Within DFT (PBEsol), MgAuSb in I-4m2 (under -2% of biaxial strain in the (001) plane) is found to have a density of states within about 0.4 eV of the Fermi energy of 0.188 states/eV per atom.